At the HSE06 on r²SCAN geometries level, a Ga atom (bonded to 5 O; 2.37 Å from the defect) at interstitial H (charge -1; as a hydroxyl; nearest metals Ga at 2.4 Å, Zn at 2.5 Å, Ga at 3.1 Å, Ga at 3.6 Å and Zn at 3.6 Å) in low-density a-InGaZnO<sub>4</sub> (ρ = 5.24 g/cm³) (remark: such values missed their lab check; a learned potential made the glass; it may ionize in a larger cell; metals trap two of the electrons, and in HSE06 such forms are almost never as stable as charge +1; includes a lasting rearrangement of the glass; the sign means little, as η is near 1) shows a C_Q (e²qQ/h) of ⁷¹Ga of 11.1 MHz.